- ordered GaP0.5As0.25Sb0.25 (space group P3m1, No. 156): DFT (PBEsol) volume per atom 22.7 Å³/atom
- Y3ZnGa2 (space group I4/mmm, No. 139), (001) in-plane biaxial strain of +3%, no out-of-plane cell relaxation: DFT (r2SCAN) density of states N(E) averaged over approximately EF ± 0.4 eV 0.547 states/eV per atom, E_strained − E_unstrained 17.51 meV/atom, mean in-plane stress (negative in compression) 4.104 GPa
- Ca2AsI (space group P3m1, No. 156): SCAN formation enthalpy -1.60 eV per atom
- BaPd2AsSb (space group I4/mmm, No. 139): DFT (r2SCAN) formation enthalpy -0.87 eV per atom